Simulation summary

the first transition state in the aqueous cleavage of the Si-H bond of Si(OH)3-H by water (helped by H3PO4) (3 further explicit waters, etchant at 1 mol/L, associative path; at this point: Si-O forms) was studied in ωB97M-V/SMD//B3LYP-D4, where its Si-H Wiberg bond order (bond to the leaving group) equals 0.84, its intrinsic atomic orbital charge on the central Si equals 1.65 e, its intrinsic atomic orbital charge on the leaving H equals -0.21 e and its Si-O Wiberg bond order (forming bond) equals 0.21.
the second transition state in the aqueous oxidation of the Si-H bond of Si(SiH3)2F-H (a cluster model of silicon) by H2O2 with NH3 (3 further explicit waters, etchant at 1 mol/L, its parts already together, multistep oxidation; at this point: H-O forms, Si-H breaks and O-O breaks) was studied in ωB97M-V/SMD//B3LYP-D4 (remark: probably too high, as this functional overestimates saddles with a long O-O bond), where its Si-H Wiberg bond order (bond to the leaving group) equals 0.53, its intrinsic atomic orbital charge on the central Si equals 0.91 e and its intrinsic atomic orbital charge on the leaving H equals -0.16 e.
Within ωB97M-V/SMD//B3LYP-D4, the first transition state in the aqueous oxidation of the Si-H bond of Si(OH)-H on an edge of a ten-atom cage cut from silicon and capped with H, as on a (100) face (a cluster model of silicon) by peracetic acid with HF (3 further explicit waters, etchant at 1 mol/L, its parts already together, multistep oxidation; at this point: Si-O forms and 2 H transfers) is found to have a Si-H Wiberg bond order (bond to the leaving group) of 0.91, an intrinsic atomic orbital charge on the central Si of 0.68 e, an intrinsic atomic orbital charge on the leaving H of -0.14 e and a Si-O Wiberg bond order (forming bond) of 0.24.
Within ωB97M-V/SMD//B3LYP-D4, the second transition state in the aqueous oxidation of the Si-H bond of SiH(SiH3)2-H (a cluster model of silicon) by H2O2 (2 further explicit waters, etchant at 1 mol/L, multistep oxidation; at this point: H-O forms, Si-H breaks and O-O breaks) is found to have a Si-H Wiberg bond order (bond to the leaving group) of 0.69, an intrinsic atomic orbital charge on the central Si of 0.44 e and an intrinsic atomic orbital charge on the leaving H of -0.11 e.
the intermediate in the aqueous oxidation of the Si-H bond of SiH3-H by H2O2 with NH3 (3 further explicit waters, etchant at 1 mol/L, its parts already together, multistep oxidation; at this point: adduct) was studied in ωB97M-V/SMD//B3LYP-D4, where its Si-H Wiberg bond order (bond to the leaving group) equals 0.90, its intrinsic atomic orbital charge on the central Si equals 0.64 e, its intrinsic atomic orbital charge on the leaving H equals -0.19 e and its Si-O Wiberg bond order (new bond) equals 0.27.
Within ωB97M-V/SMD//B3LYP-D4, the transition state in the aqueous oxidation of the Si-H bond of SiH-H on an edge of a ten-atom cage cut from silicon and capped with H, as on a (100) face (a cluster model of silicon) by H2SO5 (3 further explicit waters, etchant at 1 mol/L, its parts already together, one-step oxidation; at this point: Si-O forms, H-O forms, Si-H breaks, O-O breaks and H transfer) (remark: probably too high, as this functional overestimates saddles with a long O-O bond) is found to have a Si-H Wiberg bond order (bond to the leaving group) of 0.65, an intrinsic atomic orbital charge on the central Si of 0.27 e, an intrinsic atomic orbital charge on the leaving H of -0.01 e and a Si-O Wiberg bond order (forming bond) of 0.11.
Within ωB97M-V/SMD//B3LYP-D4, the first intermediate in the aqueous cleavage of the Si-H bond of SiH(NH2)2-H (a cluster model of hydrogen-rich nitride or polysilazane) by F⁻ (3 further explicit waters, etchant at 1 mol/L, associative path; at this point: adduct) is found to have a Si-H Wiberg bond order (bond to the leaving group) of 0.86, an intrinsic atomic orbital charge on the central Si of 1.28 e, an intrinsic atomic orbital charge on the leaving H of -0.23 e and a Si-O Wiberg bond order (new bond) of 0.66.
Within ωB97M-V/SMD//B3LYP-D4, the second transition state in the aqueous oxidation of the Si-H bond of Si(SiH3)(OH)2-H (a cluster model of silicon) by peracetic acid with HF (3 further explicit waters, etchant at 1 mol/L, its parts already together, multistep oxidation; at this point: H-O forms, Si-H breaks, O-O breaks and 4 H transfers) is found to have a Si-H Wiberg bond order (bond to the leaving group) of 0.57, an intrinsic atomic orbital charge on the central Si of 1.30 e and an intrinsic atomic orbital charge on the leaving H of -0.18 e.